Si-site V at a perfect (undissociated) screw dislocation in silicon (Si) (Fd-3m, cubic) (Burgers vector 1/2⟨110⟩, line along ⟨110⟩, core structure: glide set, reconstructed with a double period, one defect per 15.4 Å of line) was studied in HSE06 on r2SCAN geometries (remark: the same calculation in r2SCAN missed its lab check), where its binding energy to the dislocation (positive if they attract, Fermi level 0.22 eV above the valence band) equals 1.15 eV and its binding energy to the dislocation (positive if they attract, Fermi level 0.95 eV above the valence band) equals 1.01 eV.
Within DFT (r2SCAN), O_C at the C core of the basal-plane 90° Shockley partial dislocation in silicon carbide (SiC) (P6_3mc, hexagonal) (4H polytype, Burgers vector 1/3⟨1-100⟩, line along ⟨11-20⟩, glide plane (0001), core structure: glide set, with the single-period reconstruction, one defect per 12.3 Å of line) (remark: this method missed its lab check in Si; the clean core has a lower form, which was corrected for) is found to have a binding energy to the dislocation (positive if they attract, Fermi level at mid-gap, charge 0 at the core and +2 in the bulk) of 3.38 eV and a binding energy to the dislocation (positive if they attract, charge 0) of 4.45 eV.